Calculated properties

bare W(110) surface, ordered monolayer of the carboxylic acid C12H24O2 (R-COOH → RCOO* + ½ H2, R = undecyl), 4.04 molecules per nm², 2 per cell / rev-vdW-DF2 (remark: this kind of calculation missed its lab check; such changes were mostly too negative) / change in work function on coating: -1.95 eV
pristine (1̄11) facet of monoclinic-phase HfO₂, ordered monolayer of the thiol C12H26S (R-SH → RS* + H*, R = dodecyl, H* on a surface anion), 4.58 molecules per nm², 2 per cell / rev-vdW-DF2 (remark: this kind of calculation missed its lab check; such changes were mostly too negative; protons moved, so the layer isn't quite the equation's product) / change in work function on coating (the step in the vacuum level, with no band bending): -0.71 eV
bare Ru(0001) surface, ordered monolayer of the carboxylic acid C13H23F3O2 (R-COOH → RCOO* + ½ H2, R = 12,12,12-trifluorododecyl), 4.54 molecules per nm², 2 per cell / r²SCAN+rVV10 on rev-vdW-DF2 geometries (remark: this kind of calculation missed its lab check; such changes were mostly too negative) / change in work function on coating: 0.38 eV
bare Cu(100) surface, ordered monolayer of the phosphonic acid C12H27O3P (R-PO(OH)2 → RPO3* + H2, R = dodecyl), 3.94 molecules per nm², 1 per cell / BEEF-vdW on rev-vdW-DF2 geometries (remark: this kind of calculation missed its lab check; such changes were mostly too negative) / change in work function on coating: 0.18 eV
pristine anatase TiO₂(101), ordered monolayer of the amine C10H6F17N (R-NH2 → RNH2*, R = 1H,1H,2H,2H-perfluorodecyl), 3.45 molecules per nm², 2 per cell / BEEF-vdW on rev-vdW-DF2 geometries (remark: this kind of calculation missed its lab check; such changes were mostly too negative) / change in work function on coating (the step in the vacuum level, with no band bending): -0.94 eV